Mo8O23 in P2/c; optB88-vdW//rev-vdW-DF2 (remark: not checked against measurements; its phonons are doubtful); harmonic free energy of formation at 200 °C (from solid Mo and O2 gas at 1 bar) -1.827 eV/atom; harmonic free energy of formation at 300 °C (from solid Mo and O2 gas at 1 bar) -1.762 eV/atom; harmonic free energy of formation at 400 °C (from solid Mo and O2 gas at 1 bar) -1.698 eV/atom
Pd5B2 (palladium boride) in C2/c, #15; r2SCAN+rVV10//rev-vdW-DF2 (remark: not checked against measurements; counts from a falsely ferromagnetic state of an element); harmonic free energy of formation at 200 °C -0.293 eV/atom; harmonic free energy of formation at 300 °C -0.296 eV/atom; harmonic free energy of formation at 400 °C -0.300 eV/atom
Ta3B2 in P4/mbm; rev-vdW-DF2 (remark: not checked against measurements); harmonic free energy of formation at 200 °C -0.667 eV/atom; harmonic free energy of formation at 300 °C -0.662 eV/atom; harmonic free energy of formation at 400 °C -0.658 eV/atom
B6P in R-3m, #166; optB88-vdW//rev-vdW-DF2 (remark: not checked against measurements); harmonic free energy of formation at 200 °C (from α-boron and black phosphorus) -0.295 eV/atom; harmonic free energy of formation at 300 °C (from α-boron and black phosphorus) -0.293 eV/atom; harmonic free energy of formation at 400 °C (from α-boron and black phosphorus) -0.290 eV/atom
Ta5P3 (tantalum phosphide) in Pnma, #62; optB88-vdW//rev-vdW-DF2 (remark: not checked against measurements); harmonic free energy of formation at 200 °C (from solid Ta and black phosphorus) -0.695 eV/atom; harmonic free energy of formation at 300 °C (from solid Ta and black phosphorus) -0.690 eV/atom; harmonic free energy of formation at 400 °C (from solid Ta and black phosphorus) -0.685 eV/atom
C40 TaSi2 in P6422, #181; rev-vdW-DF2 (remark: not checked against measurements); harmonic free energy of formation at 200 °C -0.428 eV/atom; harmonic free energy of formation at 300 °C -0.426 eV/atom; harmonic free energy of formation at 400 °C -0.423 eV/atom
HfBr3 (hafnium bromide) in P63/mcm, #193; r2SCAN+rVV10//rev-vdW-DF2 (remark: not checked against measurements; has imaginary modes; open d shells are described poorly without a U); harmonic free energy of formation at 200 °C (from solid Hf and Br2 gas at 1 bar) -1.417 eV/atom; harmonic free energy of formation at 300 °C (from solid Hf and Br2 gas at 1 bar) -1.359 eV/atom; harmonic free energy of formation at 400 °C (from solid Hf and Br2 gas at 1 bar) -1.302 eV/atom
rock-salt NbC in Fm-3m, #225; RPBE//rev-vdW-DF2 (remark: not checked against measurements); harmonic free energy of formation at 200 °C -0.545 eV/atom; harmonic free energy of formation at 300 °C -0.544 eV/atom; harmonic free energy of formation at 400 °C -0.543 eV/atom
Ti7Cl16 (titanium chloride) in Pnnm, #58; RPBE//rev-vdW-DF2 (remark: not checked against measurements; open d shells are described poorly without a U); harmonic free energy of formation at 200 °C (from solid Ti and Cl2 gas at 1 bar) -1.142 eV/atom; harmonic free energy of formation at 300 °C (from solid Ti and Cl2 gas at 1 bar) -1.084 eV/atom; harmonic free energy of formation at 400 °C (from solid Ti and Cl2 gas at 1 bar) -1.028 eV/atom
Rh2Al5 in P63/mmc; r2SCAN+rVV10//rev-vdW-DF2 (remark: not checked against measurements); harmonic free energy of formation at 200 °C -0.767 eV/atom; harmonic free energy of formation at 300 °C -0.764 eV/atom; harmonic free energy of formation at 400 °C -0.761 eV/atom
intermetallic MoAl3 in C2/m, #12; RPBE//rev-vdW-DF2 (remark: not checked against measurements); harmonic free energy of formation at 200 °C -0.276 eV/atom; harmonic free energy of formation at 300 °C -0.270 eV/atom; harmonic free energy of formation at 400 °C -0.264 eV/atom
HfCl4 (hafnium chloride) in P2/c, #13; optB88-vdW//rev-vdW-DF2 (remark: not checked against measurements; has imaginary modes); harmonic free energy of formation at 200 °C (from solid Hf and Cl2 gas at 1 bar) -1.766 eV/atom; harmonic free energy of formation at 300 °C (from solid Hf and Cl2 gas at 1 bar) -1.706 eV/atom; harmonic free energy of formation at 400 °C (from solid Hf and Cl2 gas at 1 bar) -1.647 eV/atom
MnP-type NiSi in Pnma, #62; r2SCAN+rVV10//rev-vdW-DF2 (remark: not checked against measurements); harmonic free energy of formation at 200 °C -0.487 eV/atom; harmonic free energy of formation at 300 °C -0.488 eV/atom; harmonic free energy of formation at 400 °C -0.488 eV/atom
MoSi2-type Ti2Zn; optB88-vdW//rev-vdW-DF2 (remark: not checked against measurements); harmonic free energy of formation at 200 °C -0.150 eV/atom; harmonic free energy of formation at 300 °C -0.148 eV/atom; harmonic free energy of formation at 400 °C -0.145 eV/atom
zeta-Fe2N-type W2C; r2SCAN+rVV10//rev-vdW-DF2 (remark: not checked against measurements); harmonic free energy of formation at 200 °C -0.044 eV/atom; harmonic free energy of formation at 300 °C -0.046 eV/atom; harmonic free energy of formation at 400 °C -0.049 eV/atom
NbI4 (niobium iodide) in Cmc21, #36; r2SCAN+rVV10//rev-vdW-DF2 (remark: not checked against measurements); harmonic free energy of formation at 200 °C (from solid Nb and I2 gas at 1 bar) -0.569 eV/atom; harmonic free energy of formation at 300 °C (from solid Nb and I2 gas at 1 bar) -0.505 eV/atom; harmonic free energy of formation at 400 °C (from solid Nb and I2 gas at 1 bar) -0.443 eV/atom